Relaxed structures from a DFT study of O on C's site at the C core of the Lomer edge dislocation in SiC (F-43m)

They can include metastable forms and reference structures, such as a clean host or a free molecule. Learned potentials proposed many of the starting structures, and made any amorphous part.

The defect in the dipole's cell (C279OSi280, charge +1, net moment 1 μB), relaxed in r2SCAN:
560
Lattice="15.3561 -15.482 -1.5404 15.3562 15.482 1.5401 0 0 12.3218" pbc="T T T"
Si 15.316 -13.819 0
C 13.918 -12.65 0
C 16.969 -12.723 0
Si 15.748 -9.394 0
Si 18.827 -9.44 0
Si 12.739 -9.317 0
Si 9.727 -9.211 0.001
C 14.278 -8.26 0
C 17.314 -8.298 0
C 20.431 -8.35 0
C 8.184 -8.2 0.001
C 11.268 -8.21 0.001
Si 6.648 -5.162 0
Si 9.724 -5.162 0
Si 12.733 -5.071 0
Si 15.734 -4.977 0.005
Si 18.824 -4.942 0.003
Si 21.977 -4.882 0.001
Si 25.136 -4.896 -0.006
C 8.186 -4.178 0
C 5.177 -4.06 0
C 11.195 -4.059 0
C 14.163 -3.901 0.001
C 17.222 -3.837 0.01
C 20.34 -3.783 0.004
C 26.756 -3.797 -0.002
C 23.57 -3.716 -0.008
Si 7.034 -1.04 0
Si 9.332 -1.04 0
Si 4.175 -0.677 0
Si 12.187 -0.675 0
Si 1.126 -0.583 0
Si 15.232 -0.577 -0.002
Si 18.332 -0.501 -0.002
Si 28.737 -0.516 0
Si 21.573 -0.387 0.005
Si 25.55 -0.37 -0.002
C 15.071 -14.905 1.54
Si 14.076 -11.562 1.54
Si 17.123 -11.63 1.54
C 18.759 -10.558 1.54
C 15.665 -10.486 1.54
C 12.678 -10.372 1.54
Si 8.186 -7.184 1.54
Si 11.271 -7.187 1.54
Si 14.288 -7.191 1.541
Si 17.326 -7.188 1.541
Si 20.437 -7.203 1.54
Si 23.548 -7.211 1.539
C 6.64 -6.178 1.54
C 9.732 -6.178 1.54
C 12.777 -6.117 1.54
C 15.79 -6.073 1.541
C 18.869 -6.067 1.542
C 21.992 -6.037 1.539
Si 8.185 -3.175 1.54
Si 5.249 -3.017 1.54
Si 11.12 -3.017 1.54
Si 14.035 -2.819 1.54
Si 20.277 -2.663 1.546
Si 26.851 -2.673 1.538
Si 23.609 -2.575 1.538
C 6.77 -2.049 1.54
C 9.601 -2.048 1.54
C 3.929 -1.759 1.54
C 12.44 -1.755 1.541
C 15.457 -1.659 1.543
C 21.835 -1.552 1.486
C 28.537 -1.613 1.541
C 25.341 -1.488 1.534
Si 6.23 1.435 1.54
Si 10.126 1.437 1.54
Si 3.047 1.599 1.54
Si 13.303 1.604 1.538
Si 16.368 1.68 1.53
Si 27.654 1.759 1.54
Si 19.335 1.851 1.484
Si 22.255 2.04 1.542
Si 24.844 2.092 1.533
C 8.185 2.409 1.54
C 4.778 2.657 1.54
C 11.584 2.657 1.54
C 14.739 2.766 1.54
C 17.761 2.863 1.532
C 26.391 3.053 1.536
C 23.524 3.302 1.545
Si 6.62 5.946 1.54
Si 9.75 5.945 1.54
Si 12.897 6.042 1.539
Si 15.972 6.096 1.537
Si 18.989 6.167 1.539
Si 22 6.273 1.542
C 8.187 7.11 1.539
C 11.298 7.126 1.539
C 14.411 7.18 1.539
C 17.451 7.216 1.54
C 20.459 7.272 1.541
Si 18.996 10.41 1.54
Si 12.916 10.531 1.539
Si 16.001 10.493 1.54
C 14.519 11.62 1.54
C 17.568 11.575 1.54
Si 17.097 -2.736 1.552
C 18.574 -1.547 1.57
C 20.687 3.006 1.573
Si 15.316 -13.819 3.081
C 13.918 -12.65 3.081
C 16.969 -12.723 3.081
Si 15.748 -9.394 3.081
Si 18.827 -9.44 3.081
Si 12.739 -9.317 3.081
Si 9.727 -9.212 3.08
C 20.432 -8.35 3.081
C 14.278 -8.26 3.081
C 17.314 -8.299 3.081
C 8.184 -8.2 3.08
C 11.268 -8.21 3.08
Si 6.648 -5.162 3.081
Si 9.724 -5.162 3.081
Si 12.733 -5.071 3.081
Si 15.733 -4.981 3.081
Si 18.826 -4.943 3.08
Si 21.985 -4.891 3.081
Si 25.138 -4.901 3.081
C 8.186 -4.178 3.081
C 5.178 -4.06 3.081
C 11.195 -4.059 3.081
C 14.164 -3.901 3.081
C 17.221 -3.845 3.08
C 20.351 -3.782 3.08
C 26.758 -3.796 3.081
C 23.57 -3.729 3.081
Si 7.033 -1.04 3.08
Si 9.331 -1.04 3.081
Si 4.176 -0.677 3.08
Si 12.18 -0.675 3.081
Si 22.237 -0.722 3.081
Si 1.129 -0.582 3.081
Si 15.207 -0.575 3.081
Si 18.245 -0.476 3.08
Si 28.744 -0.516 3.08
Si 25.563 -0.374 3.08
C 5.895 0.377 3.08
C 10.467 0.379 3.081
C 2.799 0.516 3.081
C 13.555 0.522 3.081
C 16.616 0.597 3.081
C 27.339 0.673 3.08
O 19.35 0.927 3.081
C 22.77 1.03 3.08
C 24.422 1.094 3.08
Si 8.183 3.578 3.081
Si 4.905 3.762 3.08
Si 11.456 3.764 3.081
Si 14.587 3.86 3.081
Si 17.625 3.952 3.081
Si 20.602 4.106 3.08
Si 26.481 4.101 3.08
Si 23.538 4.276 3.081
C 6.594 4.784 3.08
C 9.774 4.784 3.08
C 12.961 4.924 3.081
C 16.047 5.004 3.081
C 19.046 5.106 3.081
C 22.008 5.261 3.08
C 25.067 5.26 3.08
Si 11.3 8.273 3.079
Si 14.404 8.292 3.08
Si 17.443 8.288 3.08
Si 20.458 8.296 3.08
C 9.752 9.436 3.078
C 12.866 9.405 3.08
C 15.944 9.398 3.08
C 18.953 9.362 3.08
Si 14.642 12.722 3.081
Si 17.692 12.66 3.08
C 16.27 13.812 3.08
C 15.068 -14.905 4.621
Si 14.076 -11.562 4.621
Si 17.123 -11.63 4.621
C 18.759 -10.558 4.621
C 15.665 -10.486 4.621
C 12.679 -10.371 4.622
Si 8.186 -7.186 4.62
Si 11.271 -7.188 4.62
Si 14.288 -7.192 4.621
Si 17.326 -7.188 4.62
Si 20.437 -7.203 4.621
Si 23.548 -7.211 4.622
C 6.64 -6.179 4.621
C 9.732 -6.179 4.621
C 12.776 -6.117 4.621
C 15.79 -6.073 4.62
C 18.869 -6.067 4.619
C 21.992 -6.037 4.622
Si 8.185 -3.175 4.621
Si 5.249 -3.017 4.621
Si 11.12 -3.017 4.621
Si 14.034 -2.819 4.621
Si 17.097 -2.736 4.609
Si 20.277 -2.663 4.615
Si 26.851 -2.673 4.623
Si 23.609 -2.575 4.623
C 6.77 -2.049 4.621
C 9.601 -2.048 4.621
C 3.929 -1.759 4.621
C 12.44 -1.756 4.621
C 15.457 -1.659 4.619
C 28.537 -1.613 4.62
C 18.574 -1.547 4.591
C 25.341 -1.488 4.627
Si 6.23 1.435 4.621
Si 10.126 1.437 4.622
Si 3.047 1.599 4.621
Si 13.303 1.604 4.623
Si 16.368 1.68 4.631
Si 27.654 1.759 4.621
Si 22.255 2.04 4.619
Si 24.844 2.092 4.628
C 8.185 2.409 4.621
C 4.778 2.657 4.621
C 11.584 2.657 4.621
C 14.739 2.766 4.622
C 17.761 2.863 4.629
C 20.687 3.006 4.588
C 26.391 3.053 4.625
C 23.524 3.301 4.616
Si 6.621 5.946 4.621
Si 9.75 5.945 4.621
Si 12.897 6.042 4.622
Si 15.972 6.096 4.624
Si 18.99 6.167 4.622
Si 22 6.273 4.619
C 8.187 7.11 4.621
C 11.299 7.127 4.621
C 14.412 7.18 4.622
C 17.451 7.217 4.621
C 20.459 7.272 4.62
Si 18.997 10.41 4.621
Si 12.917 10.531 4.621
Si 16.002 10.493 4.621
C 14.521 11.62 4.621
C 17.568 11.575 4.621
C 21.835 -1.552 4.675
Si 19.334 1.852 4.677
C 19.734 0.688 6.112
Si 15.315 -13.819 6.161
C 13.916 -12.651 6.161
C 16.968 -12.723 6.161
Si 15.748 -9.394 6.161
Si 18.827 -9.44 6.161
Si 12.739 -9.317 6.162
Si 9.727 -9.213 6.16
C 14.278 -8.259 6.161
C 17.314 -8.298 6.161
C 20.431 -8.35 6.161
C 8.183 -8.204 6.159
C 11.267 -8.21 6.16
Si 6.648 -5.163 6.161
Si 9.723 -5.164 6.161
Si 12.732 -5.071 6.161
Si 15.734 -4.977 6.156
Si 18.824 -4.942 6.158
Si 21.977 -4.882 6.16
Si 25.136 -4.895 6.167
C 8.186 -4.178 6.161
C 5.178 -4.06 6.161
C 11.194 -4.059 6.161
C 14.162 -3.901 6.16
C 17.222 -3.836 6.151
C 20.34 -3.783 6.156
C 26.756 -3.797 6.163
C 23.57 -3.716 6.169
Si 7.034 -1.039 6.161
Si 9.332 -1.04 6.161
Si 4.175 -0.677 6.161
Si 12.187 -0.675 6.162
Si 1.126 -0.583 6.161
Si 15.232 -0.577 6.163
Si 18.332 -0.501 6.163
Si 28.737 -0.516 6.161
Si 21.573 -0.387 6.157
Si 25.55 -0.37 6.163
C 5.894 0.377 6.161
C 10.471 0.379 6.161
C 2.797 0.515 6.161
C 13.565 0.52 6.161
C 16.646 0.588 6.16
C 27.329 0.673 6.161
C 22.727 1.054 6.164
C 24.366 1.061 6.159
Si 8.183 3.578 6.162
Si 4.905 3.762 6.161
Si 11.458 3.763 6.162
Si 14.591 3.859 6.166
Si 17.629 3.944 6.178
Si 20.603 4.089 6.158
Si 26.482 4.102 6.163
Si 23.54 4.276 6.157
C 6.594 4.784 6.161
C 9.775 4.784 6.162
C 12.963 4.923 6.162
C 16.05 5.003 6.165
C 19.05 5.101 6.157
C 22.006 5.254 6.153
C 25.068 5.261 6.158
Si 11.3 8.273 6.163
Si 14.405 8.292 6.163
Si 17.443 8.287 6.162
Si 20.458 8.295 6.161
C 9.752 9.436 6.164
C 12.866 9.405 6.162
C 15.944 9.398 6.162
C 18.954 9.362 6.161
Si 14.642 12.722 6.161
Si 17.692 12.66 6.161
C 16.27 13.812 6.161
C 15.066 -14.906 7.701
Si 14.075 -11.562 7.701
Si 17.123 -11.63 7.701
C 18.759 -10.557 7.701
C 15.665 -10.486 7.701
C 12.678 -10.373 7.701
Si 8.184 -7.189 7.701
Si 11.27 -7.189 7.701
Si 14.289 -7.19 7.7
Si 17.325 -7.187 7.7
Si 20.435 -7.2 7.701
Si 23.545 -7.209 7.702
C 6.64 -6.18 7.701
C 9.73 -6.181 7.701
C 12.776 -6.117 7.701
C 15.791 -6.07 7.698
C 18.866 -6.066 7.7
C 21.989 -6.033 7.702
Si 8.185 -3.175 7.701
Si 5.249 -3.017 7.701
Si 11.12 -3.017 7.702
Si 14.034 -2.818 7.702
Si 17.091 -2.748 7.7
Si 20.255 -2.664 7.698
Si 26.838 -2.671 7.701
Si 23.562 -2.547 7.7
C 6.769 -2.049 7.701
C 9.6 -2.048 7.702
C 3.928 -1.759 7.701
C 12.44 -1.756 7.701
C 15.458 -1.663 7.701
C 18.554 -1.598 7.695
C 28.53 -1.613 7.701
C 21.767 -1.481 7.702
C 25.321 -1.484 7.702
Si 6.23 1.435 7.701
Si 10.131 1.437 7.702
Si 3.046 1.598 7.701
Si 13.315 1.602 7.702
Si 16.4 1.67 7.705
Si 19.424 1.771 7.699
Si 27.652 1.758 7.702
Si 22.255 2.077 7.703
Si 24.835 2.081 7.702
C 8.185 2.409 7.702
C 4.777 2.657 7.701
C 11.589 2.656 7.702
C 14.753 2.761 7.702
C 17.802 2.836 7.701
C 20.699 3.041 7.697
C 26.386 3.046 7.701
C 23.54 3.314 7.699
Si 6.62 5.946 7.702
Si 9.751 5.945 7.702
Si 12.899 6.041 7.703
Si 15.975 6.094 7.705
Si 18.993 6.163 7.702
Si 21.999 6.266 7.699
C 8.187 7.11 7.702
C 11.299 7.126 7.703
C 14.413 7.18 7.703
C 17.454 7.215 7.701
C 20.46 7.269 7.7
Si 18.997 10.41 7.702
Si 12.916 10.531 7.702
Si 16.002 10.493 7.702
C 14.52 11.62 7.702
C 17.568 11.574 7.702
Si 15.315 -13.819 9.241
C 13.917 -12.651 9.241
C 16.968 -12.723 9.241
Si 15.748 -9.393 9.241
Si 18.827 -9.439 9.241
Si 12.74 -9.316 9.241
Si 9.727 -9.212 9.243
C 14.279 -8.257 9.241
C 17.314 -8.297 9.241
C 20.43 -8.349 9.241
C 8.183 -8.204 9.244
C 11.268 -8.21 9.242
Si 6.648 -5.163 9.241
Si 9.723 -5.164 9.241
Si 12.732 -5.071 9.241
Si 15.73 -4.981 9.241
Si 18.819 -4.943 9.241
Si 21.968 -4.879 9.241
Si 25.127 -4.887 9.241
C 8.185 -4.178 9.241
C 5.177 -4.06 9.241
C 11.194 -4.059 9.241
C 14.161 -3.902 9.241
C 17.214 -3.848 9.241
C 20.337 -3.784 9.241
C 26.751 -3.793 9.241
C 23.548 -3.696 9.241
Si 7.034 -1.039 9.241
Si 9.333 -1.04 9.242
Si 4.175 -0.677 9.241
Si 12.189 -0.675 9.242
Si 1.125 -0.583 9.242
Si 15.238 -0.578 9.241
Si 18.343 -0.509 9.241
Si 28.735 -0.516 9.241
Si 21.553 -0.371 9.241
Si 25.542 -0.369 9.241
C 5.894 0.377 9.241
C 10.472 0.378 9.242
C 2.797 0.515 9.242
C 13.569 0.518 9.242
C 16.655 0.582 9.241
C 19.752 0.676 9.241
C 27.327 0.672 9.241
C 22.725 1.062 9.241
C 24.363 1.064 9.241
Si 8.184 3.578 9.242
Si 4.905 3.762 9.242
Si 11.461 3.762 9.242
Si 14.598 3.855 9.242
Si 17.648 3.926 9.241
Si 20.607 4.097 9.241
Si 26.48 4.099 9.242
Si 23.544 4.281 9.241
C 6.594 4.784 9.242
C 9.776 4.783 9.242
C 12.967 4.921 9.242
C 16.06 4.995 9.242
C 19.052 5.104 9.241
C 22.011 5.261 9.241
C 25.072 5.264 9.241
Si 11.299 8.274 9.244
Si 14.404 8.292 9.242
Si 17.445 8.286 9.242
Si 20.459 8.293 9.241
C 9.749 9.437 9.245
C 12.865 9.406 9.242
C 15.944 9.398 9.242
C 18.954 9.36 9.241
Si 14.638 12.723 9.241
Si 17.69 12.66 9.241
C 16.267 13.811 9.242
C 15.068 -14.906 10.782
Si 14.076 -11.562 10.781
Si 17.123 -11.63 10.781
C 18.759 -10.557 10.781
C 15.665 -10.486 10.781
C 12.679 -10.371 10.78
Si 8.185 -7.186 10.782
Si 11.271 -7.188 10.782
Si 14.289 -7.19 10.783
Si 17.325 -7.187 10.782
Si 20.435 -7.201 10.782
Si 23.545 -7.209 10.78
C 6.639 -6.179 10.782
C 9.732 -6.179 10.782
C 12.776 -6.117 10.782
C 15.791 -6.07 10.785
C 18.866 -6.066 10.783
C 21.989 -6.033 10.781
Si 8.185 -3.175 10.781
Si 5.249 -3.017 10.781
Si 11.12 -3.017 10.781
Si 14.034 -2.818 10.781
Si 17.091 -2.748 10.783
Si 20.255 -2.664 10.784
Si 26.838 -2.671 10.782
Si 23.562 -2.547 10.783
C 6.769 -2.049 10.781
C 9.6 -2.048 10.782
C 3.928 -1.759 10.782
C 12.44 -1.756 10.782
C 15.458 -1.663 10.782
C 18.554 -1.598 10.787
C 28.53 -1.613 10.782
C 21.767 -1.481 10.781
C 25.321 -1.484 10.781
Si 6.23 1.435 10.781
Si 10.131 1.436 10.782
Si 3.046 1.598 10.782
Si 13.315 1.601 10.781
Si 16.4 1.67 10.778
Si 19.424 1.771 10.784
Si 27.652 1.758 10.781
Si 22.255 2.077 10.78
Si 24.835 2.081 10.781
C 8.185 2.409 10.782
C 4.777 2.657 10.782
C 11.589 2.656 10.782
C 14.753 2.761 10.781
C 17.802 2.836 10.782
C 20.699 3.041 10.786
C 26.386 3.046 10.782
C 23.54 3.314 10.783
Si 6.62 5.946 10.782
Si 9.75 5.945 10.781
Si 12.899 6.04 10.781
Si 15.975 6.094 10.778
Si 18.993 6.162 10.781
Si 21.999 6.266 10.784
C 8.186 7.11 10.782
C 11.3 7.125 10.782
C 14.413 7.179 10.78
C 17.454 7.214 10.782
C 20.46 7.269 10.783
Si 18.996 10.41 10.781
Si 12.913 10.532 10.782
Si 16 10.493 10.781
C 14.517 11.621 10.782
C 17.567 11.574 10.781
C 5.894 0.377 12.322
C 10.471 0.378 12.322
C 2.797 0.515 12.322
C 13.565 0.52 12.322
C 16.646 0.588 12.323
C 27.329 0.673 12.322
C 22.727 1.054 12.319
C 24.366 1.061 12.324
Si 8.183 3.578 12.322
Si 4.905 3.762 12.322
Si 11.458 3.763 12.321
Si 14.591 3.858 12.318
Si 17.629 3.943 12.305
Si 20.603 4.089 12.325
Si 26.483 4.102 12.319
Si 23.54 4.276 12.326
C 6.594 4.784 12.322
C 9.774 4.783 12.322
C 12.963 4.923 12.321
C 16.05 5.003 12.318
C 19.05 5.101 12.326
C 22.006 5.254 12.33
C 25.068 5.261 12.325
Si 11.299 8.274 12.32
Si 14.404 8.292 12.32
Si 17.443 8.288 12.321
Si 20.458 8.295 12.322
C 9.749 9.437 12.318
C 12.865 9.405 12.321
C 15.943 9.398 12.321
C 18.953 9.362 12.322
Si 14.638 12.723 12.322
Si 17.69 12.66 12.322
C 16.267 13.811 12.322
C 19.735 0.688 12.371
